First-principles data

When the reaction H* + H* → H2(g) (recombinative desorption) at neighbouring atoms of two dimers in one row (Si-H and Si-H) on otherwise clean Si(001)-2×1 with its in-plane lattice constant strained by −1.5% (slab model with a 2.29 nm² lateral cell) is calculated with transition-state theory on RPBE//r2SCAN+rVV10 (remark: r2SCAN+rVV10 missed its lab check on barriers; a state with two lone dangling bonds may have a lower, spin-polarized form), the lg(k/s⁻¹) at 400 °C is 0.8, the lg(k/s⁻¹) at 600 °C is 3.7, the lg(k/s⁻¹) at 800 °C is 5.5 and the lg(k/s⁻¹) at 1000 °C is 6.8.